Ca2Pd2Ga (C2/c) / r2SCAN / second-order elastic constant C11: 114 GPa / second-order elastic constant C12: 46.1 GPa / second-order elastic constant C13: 57.6 GPa / second-order elastic constant C22: 98.5 GPa / second-order elastic constant C23: 46.6 GPa / second-order elastic constant C33: 105 GPa
Er₃CoSi₃ (C2/m, No. 12) / r2SCAN / second-order elastic constant C44: 80.0 GPa / second-order elastic constant C55: 61.4 GPa / second-order elastic constant C66: 81.3 GPa / second-order elastic constant C15: -7.4 GPa / second-order elastic constant C25: 1.4 GPa / second-order elastic constant C35: 3.0 GPa
CoRuRh6 (P4/mmm) / r2SCAN / second-order elastic constant C11: 503 GPa / second-order elastic constant C12: 112 GPa / second-order elastic constant C13: 197 GPa / second-order elastic constant C33: 436 GPa / second-order elastic constant C44: 205 GPa / second-order elastic constant C66: 114 GPa
Sr₂Pd₆Sb₃ (P6̄2m, No. 189) / r2SCAN / second-order elastic constant C11: 122 GPa / second-order elastic constant C12: 77.6 GPa / second-order elastic constant C13: 53.7 GPa / second-order elastic constant C33: 132 GPa / second-order elastic constant C44: 25.5 GPa